First-principles data

Task: estimate the PBEsol result for a (100)-oriented tetragonal Pd2Au2Bi surface (P4/mbm) (3.6 Å film) (remark: doubtful).
Answer: density of states within about 0.2 eV of the Fermi level 0.460 states/eV per atom

Task: estimate the rev-vdW-DF2 result for MoAs2 (C2/m).
Answer: density of states within about 0.2 eV of the Fermi level 0.365 states/eV per atom

Task: estimate the HSE06 result for a (001)-oriented orthorhombic YAl surface (Cmcm) (6.6 Å film).
Answer: density of states within about 0.2 eV of the Fermi level 0.511 states/eV per atom

Task: estimate the BEEF-vdW result for trigonal Zr2CuZn6 (P-3m1).
Answer: density of states within about 0.2 eV of the Fermi level 0.567 states/eV per atom

Task: estimate the PBEsol result for a (110) slab of Y3Pt2Ni (about 12 Å thick ({110} on the underlying cubic axes), with Ir for the outermost Pt).
Answer: density of states within about 0.2 eV of the Fermi level 0.670 states/eV per atom

Q: What does PBEsol give for La2RhSn4 (Amm2)?
A: The density of states within about 0.2 eV of the Fermi level is 0.559 states/eV per atom.

Q: What does PBEsol give for a (110)-oriented tetragonal Mg2PtSn surface (P4/mmm) (6.6 Å film) (remark: doubtful)?
A: The density of states within about 0.2 eV of the Fermi level is 0.478 states/eV per atom.

Q: What does rev-vdW-DF2 give for hexagonal Ba3SnN (P6_3/mmc)?
A: The density of states within about 0.2 eV of the Fermi level is 0.878 states/eV per atom.

Q: What does r2SCAN give for a (110)-oriented tetragonal SrCa2Zn3 surface (P4/mmm) (10.4 Å film)?
A: The density of states within about 0.2 eV of the Fermi level is 0.858 states/eV per atom.

Task: estimate the HSE06 result for a (10-10)-oriented hexagonal La3Pd2CuIn3 surface (P-62m) (13.2 Å film).
Answer: density of states within about 0.2 eV of the Fermi level 0.593 states/eV per atom

Task: estimate the r2SCAN result for the (110) surface of Ta5W4Ru (P4/mmm) (4.5 Å film).
Answer: density of states within about 0.2 eV of the Fermi level 1.225 states/eV per atom

Q: What does AM05 give for a (110)-oriented tetragonal TiCoNiCu surface (P4mm) (6.3 Å film)?
A: The density of states within about 0.2 eV of the Fermi level is 0.922 states/eV per atom, the spin polarisation near the Fermi level is -27.30 % and the largest spin moment on one atom is 0.479 μB.

Q: What does r2SCAN give for a (0001)-oriented rhombohedral Ni3Ge2 surface (R-3m) (6.1 Å film)?
A: The density of states within about 0.2 eV of the Fermi level is 0.655 states/eV per atom.

Task: estimate the HSE06 result for a (110)-oriented tetragonal Ti2TaIr surface (P4/mmm) (4.4 Å film).
Answer: density of states within about 0.2 eV of the Fermi level 0.470 states/eV per atom

Q: What does PBEsol give for tetragonal Ti4RuFe3 (P4/mmm)?
A: The density of states within about 0.2 eV of the Fermi level is 0.343 states/eV per atom, the shear modulus (Hill average) is 102.5 GPa, the Young's modulus (Hill average) is 265.5 GPa, the elastic constant C11 is 419.3 GPa, the elastic constant C12 is 112.4 GPa and the elastic constant C13 is 113.9 GPa.

Task: estimate the rev-vdW-DF2 result for the (001) surface of La2IrRhB2N2 (P-4m2) (22.5 Å film).
Answer: density of states within about 0.2 eV of the Fermi level 0.248 states/eV per atom